According to HSE06, ScCuSeTe [R-3m] has a computed lowest direct bandgap of 1.925 eV. According to SG4, CuInGa4Se8 [P-42m] has a ΔHf of -0.5 eV atom⁻¹.